DFT results

r²SCAN+U run on MnTaMoO6 (P42nm) finished: manganese phonon band centre = 198 cm-1, tantalum phonon band centre = 157 cm-1, molybdenum phonon band centre = 248 cm-1, oxygen phonon band centre = 436 cm-1
r2SCAN run on barium calcium rhodium oxide BaCa2RhO5 (Immm, #71) finished: average phonon frequency = 298 cm-1, θ_D (from mean phonon frequency) = 572 K, largest frequency gap in the phonon band structure = 93 cm-1, zero-point energy (ZPE) = 55.5 meV/atom, constant-volume specific heat (Cv, 298 K) = 0.462 J/g·K
r2SCAN run on YRhTeO6 (P-31c) finished: yttrium phonon band centre = 171 cm-1, rhodium phonon band centre = 266 cm-1, tellurium phonon band centre = 255 cm-1, oxygen phonon band centre = 469 cm-1
r²SCAN+rVV10 run on PbTiO3 (R-3) finished: lead phonon band centre = 92 cm-1, titanium phonon band centre = 291 cm-1, oxygen phonon band centre = 414 cm-1
r²SCAN+U run on Co2(TeO3)F2 (Pnma, #62) finished: cobalt phonon band centre = 206 cm-1, tellurium phonon band centre = 189 cm-1, oxygen phonon band centre = 438 cm-1, fluorine phonon band centre = 264 cm-1
r2SCAN run on Na6Mg2(CO3)4(SO4) (Fd-3) finished: sodium phonon band centre = 186 cm-1, magnesium phonon band centre = 321 cm-1, carbon phonon band centre = 1024 cm-1, sulfur phonon band centre = 675 cm-1, oxygen phonon band centre = 508 cm-1
r²SCAN+rVV10 run on copper gold fluoride CuAuF5 (C2/c, #15) finished: copper phonon band centre = 204 cm-1, gold phonon band centre = 141 cm-1, fluorine phonon band centre = 324 cm-1
r2SCAN run on rubidium sodium niobium oxide RbNa2NbO4 (I-42m, #121) finished: rubidium phonon band centre = 91 cm-1, sodium phonon band centre = 193 cm-1, niobium phonon band centre = 269 cm-1, oxygen phonon band centre = 395 cm-1